r²SCAN gives B2C2Mg [Pmmn] a volume of 9.9 A^3/atom.